First-principles data

elementary step CH₃CH₂I* → CH₂CH₂I* + H* on I-covered Ru(0001) with 4.9 preadsorbed I atoms per nm², lateral cell area: 1.02 nm² / harmonic transition-state theory on r2SCAN+rVV10//rev-vdW-DF2 (remark: the same calculation in rev-vdW-DF2 missed its lab check on clean surfaces' barriers; an adsorbed state may be short-lived) / log10 of the reverse rate constant in s⁻¹ at 300 °C, per site at unit coverages 7.9
LiF (100) surface, top Li atom (originally bonded to 5 F) carrying 1 acnac (the surface has 1 F fewer; acnac = 4-iminopent-2-en-2-olate), A = 1.18 nm² per surface cell / r2SCAN+rVV10 / Bader charge of the Li atom 0.91 e / Q_Bader(ligands, total) -0.91 e / outward shift of the Li atom 0.46 Å / shortest bond distance from the Li atom to the surface 2.03 Å / number of bonds still linking the Li atom to the surface 4